Computed values

PET-OMat-S (machine-learned potential) predicts that orthorhombic Ge3Ni2PdTaTi2 (Amm2) has a volume of 15 Å³ per atom. PBEsol gives the (010) surface plane of orthorhombic indium gallium nitride (InGaN2) (Pmc2_1) (film thickness 11.7 Å) a surface energy of 1.6 J/m². PBE+D3 predicts that the (110) surface of CdO (F-43m) (14.6 Å film) has a calculated band gap of 0.4 eV. Experiment gives bulk CdO (Fm-3m) an optical gap of 2.5 eV. HSE06 predicts that monoclinic AlIn2N8Sc4Y (Pm) (remark: doubtful: it includes the strain energy of another functional's geometry) has an energy of mixing from YSc4In3N8 and YSc4Al3N8 in the Pm structure of 10.86 meV/atom.